Simulation summary

* clean Si(001)-2×1, strained by +3.0% in its plane, reaction Ge (second layer) + Si (top layer) → Ge (top layer) + Si (second layer) (direct exchange between the top two layers; the two bonded atoms swap places directly, with no adatom or vacancy to help), 2.51 nm² cell: transition-state theory on r²SCAN+rVV10 (remark: not checked against measurements; a bare dimer is flat rather than buckled in some state; a higher saddle may lie on the way; a structure isn't fully relaxed; on this stretched face a flat dimer may be lower; other bonds change too) log10 of the rate constant of crossing the barrier in s⁻¹ (400 °C) 0.4, log10 of the rate constant of crossing the barrier in s⁻¹ (600 °C) 3.4, log10 of the rate constant of crossing the barrier in s⁻¹ (800 °C) 5.3, log10 of the rate constant of crossing the barrier in s⁻¹ (1000 °C) 6.6